Calculated properties

We ran the relaxation of a second structure type (r2SCAN) on BaPo (Fm-3m) and found that its calculated Eg^KS(zinc-blende phase) − Eg^KS(initial phase) is 0.58 eV and its volumetric change ΔV/V on adopting the sphalerite (B3) structure is 36.4 %.